When an In atom (neighbours O at 2.06, 2.07, 2.17, 2.21 and 2.49 Å; nearest metal Zn at 3.09 Å; 2.6 Å from the defect) at an O vacancy (charge +1; the missing O was bonded to 2 In, 1 Ga and 1 Zn; nearest metals Ga at 1.5 Å, Zn at 2.0 Å, In at 2.1 Å, In at 2.6 Å and Zn at 3.3 Å) in amorphous InGaZnO4 (cooled at 3 K/ps) is calculated with HSE06 on r2SCAN geometries (remark: not checked against measurements; a learned potential made the glass; this method's Ga and In couplings were 30 to 70% too small in two measured radicals; the isotropic part lacks core polarization; this form is never the stable one in HSE06), the a_iso(¹¹⁵In) is 77.2 MHz, the ¹¹⁵In hyperfine coupling tensor principal component (smallest in magnitude) is 73.1 MHz, the middle eigenvalue of the In-115 hyperfine matrix (ordered by magnitude) is 74.2 MHz and the ¹¹⁵In A-tensor principal value (largest by absolute value) is 84.2 MHz. We ran HSE06 on r2SCAN geometries on an In atom (neighbours O at 2.12, 2.14, 2.15, 2.16 and 2.25 Å; nearest metal In at 3.21 Å; 4.45 Å from the defect) at an O vacancy (charge +1; the missing O was bonded to 2 In and 1 Ga; nearest metals In at 1.8 Å, In at 2.1 Å, Ga at 2.6 Å, Ga at 3.2 Å and Ga at 3.4 Å) in amorphous In-Ga oxide (In:Ga = 2:1) (remark: not checked against measurements; a learned potential made the glass; this method's Ga and In couplings were 30 to 70% too small in two measured radicals; the isotropic part lacks core polarization; this form is never the stable one in HSE06) and found that its a_iso(¹¹⁵In) is 75.8 MHz, its ¹¹⁵In hyperfine coupling tensor principal component (smallest in magnitude) is 75.2 MHz, its middle eigenvalue of the In-115 hyperfine matrix (ordered by magnitude) is 75.8 MHz and its ¹¹⁵In A-tensor principal value (largest by absolute value) is 76.5 MHz. When an In atom (neighbours O at 2.09, 2.09, 2.13, 2.16 and 2.21 Å; nearest metal Ga at 3.11 Å; 3.81 Å from the defect) at an O vacancy (charge +1; the missing O was bonded to 4 In; nearest metals In at 2.2 Å, In at 2.3 Å, In at 2.3 Å, Ga at 3.3 Å and Ga at 3.6 Å) in amorphous In-Ga-O with In:Ga = 1:2 is calculated with r2SCAN meta-GGA (remark: not checked against measurements; a learned potential made the glass; it may ionize in a larger cell; this method's Ga and In couplings were 30 to 70% too small in two measured radicals; the isotropic part lacks core polarization; this form is never the stable one in HSE06), the a_iso(¹¹⁵In) is 133 MHz, the ¹¹⁵In hyperfine coupling tensor principal component (smallest in magnitude) is 131 MHz, the middle eigenvalue of the In-115 hyperfine matrix (ordered by magnitude) is 132 MHz and the ¹¹⁵In A-tensor principal value (largest by absolute value) is 135 MHz. When an In atom (neighbours O at 2.09, 2.14, 2.16, 2.19 and 2.25 Å; nearest metal In at 3.24 Å; 4.52 Å from the defect) at an O vacancy (charge +1; the missing O was bonded to 1 In and 3 Zn; nearest metals In at 2.1 Å, Zn at 2.2 Å, Zn at 2.5 Å, Zn at 2.7 Å and Zn at 3.3 Å) in amorphous In-Ga-Zn oxide (In:Ga:Zn = 3:1:1) is calculated with HSE06 on r2SCAN geometries (remark: not checked against measurements; a learned potential made the glass; it may ionize in a larger cell; this method's Ga and In couplings were 30 to 70% too small in two measured radicals; the isotropic part lacks core polarization; this form is never the stable one in HSE06), the a_iso(¹¹⁵In) is 182 MHz, the ¹¹⁵In hyperfine coupling tensor principal component (smallest in magnitude) is 181 MHz, the middle eigenvalue of the In-115 hyperfine matrix (ordered by magnitude) is 181 MHz and the ¹¹⁵In A-tensor principal value (largest by absolute value) is 185 MHz. When an In atom (neighbours O at 2.13, 2.16, 2.22, 2.24, 2.25, 2.28 and 2.45 Å; nearest metal Ga at 3.00 Å; 3.58 Å from the defect) at an O vacancy holding one H (charge 0; as H on metal; the missing O was bonded to 3 In and 1 Ga; nearest metals In at 1.8 Å, In at 2.4 Å, Ga at 2.5 Å, In at 3.5 Å and In at 3.6 Å) in In-Ga-Zn oxide (amorphous, 2:1:1 metal atomic ratio) is calculated with r2SCAN meta-GGA (remark: not checked against measurements; a learned potential made the glass; this method's Ga and In couplings were 30 to 70% too small in two measured radicals; the isotropic part lacks core polarization; this form is never the stable one in HSE06), the a_iso(¹¹⁵In) is 80.0 MHz, the ¹¹⁵In hyperfine coupling tensor principal component (smallest in magnitude) is 76.2 MHz, the middle eigenvalue of the In-115 hyperfine matrix (ordered by magnitude) is 76.9 MHz and the ¹¹⁵In A-tensor principal value (largest by absolute value) is 86.7 MHz. We ran HSE06 on r2SCAN geometries on an In atom (neighbours O at 2.10, 2.12, 2.19, 2.22 and 2.26 Å; H at 2.01 Å; nearest metal Zn at 3.03 Å; 2.01 Å from the defect) at interstitial H (charge 0; as H on metal; nearest metals In at 2.0 Å, In at 2.2 Å, Ga at 2.3 Å, In at 2.5 Å and In at 3.3 Å) in In-Ga-Zn oxide (amorphous, 4:2:3 metal atomic ratio) (remark: a learned potential made the glass; this method's Ga and In couplings were 30 to 70% too small in two measured radicals; the isotropic part lacks core polarization; this form is never the stable one in HSE06) and found that its a_iso(¹¹⁵In) is -23.6 MHz, its ¹¹⁵In hyperfine coupling tensor principal component (smallest in magnitude) is 36.2 MHz, its middle eigenvalue of the In-115 hyperfine matrix (ordered by magnitude) is -52.8 MHz and its ¹¹⁵In A-tensor principal value (largest by absolute value) is -54.3 MHz. When an In atom (neighbours O at 2.10, 2.12, 2.14, 2.20, 2.23 and 2.27 Å; nearest metal In at 3.07 Å; 4.95 Å from the defect) at an O vacancy (charge +1; the missing O was bonded to 1 Ga and 3 Zn; nearest metals Ga at 1.6 Å, Zn at 2.0 Å, Zn at 2.1 Å, Zn at 2.3 Å and Zn at 3.3 Å) in In-Ga-Zn oxide (amorphous, 1:1:2 metal atomic ratio) is calculated with LAK on r2SCAN geometries (remark: not checked against measurements; a learned potential made the glass; the isotropic part lacks core polarization; this form is never the stable one in HSE06), the a_iso(¹¹⁵In) is 48.5 MHz, the ¹¹⁵In hyperfine coupling tensor principal component (smallest in magnitude) is 46.3 MHz, the middle eigenvalue of the In-115 hyperfine matrix (ordered by magnitude) is 46.3 MHz and the ¹¹⁵In A-tensor principal value (largest by absolute value) is 52.9 MHz. When an In atom (neighbours O at 2.10, 2.13, 2.17, 2.17, 2.48 and 2.50 Å; nearest metal Zn at 3.10 Å; 4.75 Å from the defect) at an O vacancy (charge +1; the missing O was bonded to 2 In and 1 Zn; nearest metals Zn at 1.7 Å, In at 2.1 Å, In at 2.1 Å, Zn at 2.9 Å and Zn at 3.2 Å) in amorphous In-Zn-O with In:Zn = 1:2 is calculated with HSE06 on r2SCAN geometries (remark: not checked against measurements; a learned potential made the glass; this method's Ga and In couplings were 30 to 70% too small in two measured radicals; the isotropic part lacks core polarization; this form is never the stable one in HSE06), the a_iso(¹¹⁵In) is 86.6 MHz, the ¹¹⁵In hyperfine coupling tensor principal component (smallest in magnitude) is 84.1 MHz, the middle eigenvalue of the In-115 hyperfine matrix (ordered by magnitude) is 84.6 MHz and the ¹¹⁵In A-tensor principal value (largest by absolute value) is 91.1 MHz.